2H-MoS2 (#194), Li atom occupying a Mo lattice site, 1 out of 8 | r²SCAN+rVV10 | a-axis lattice constant: 3.204 angstrom | lattice parameter c: 12.28 angstrom | ⟨d⟩ from the doped site to its 6 NNs: 2.457 angstrom | relative change in volume per atom: 0.678 %
beta-Li3TaO4 (C2/c) | vdW-DF2 (remark: doubtful: it includes the strain energy of another functional's geometry) | formation enthalpy: -2.84 eV atom⁻¹
Ba2PdAu3Zn4 (#115), neutral Au-on-Zn antisite (site 3 of 3), pure-element reservoirs, 30-atom supercell | hybrid DFT (HSE06) (remark: doubtful: it includes the strain energy of another functional's geometry) | formation energy E_f: 0.07 eV
Ni6InSb (P-6m2), neutral In-on-Ni antisite (site 1 of 2), 24-atom cell, from the pure elements | hybrid DFT (HSE06) (remark: doubtful: it includes the strain energy of another functional's geometry) | formation energy E_f: 0.66 eV
ordered Ba0.5Sr1.5Zn (110) (#99), 5.5 Å thin film | DFT-PBEsol (remark: doubtful) | near-Fermi-level density of states (DOS, window half-width ≈ 0.2 eV): 1.028 states/eV per atom
B3NPAs (#8), neutral B-on-As antisite, pure-element reservoirs, 24-atom supercell | WC (remark: doubtful: it includes the strain energy of another functional's geometry) | formation energy E_f: 0.13 eV
WMo3S2Te6 (#8), neutral Mo-on-Te antisite (site 2 of 6), 24-atom host supercell | r²SCANh | calculated energy gap between occupied and unoccupied states: 0.061 eV
ordered Ba0.2Ca0.8Se (#12) | PET-OMAD-S (machine-learned potential) | G_VRH: 29.21 GPa | Hill-averaged Young's modulus: 72.29 GPa | Γ-point frequency of the computational cell's topmost phonon branch: 218.2 cm^-1 | Poisson's ratio (Hill): 0.237 | longitudinal sound speed in the polycrystalline material: 4.482 km s⁻¹ | transverse acoustic velocity vT in polycrystalline form: 2.630 km s⁻¹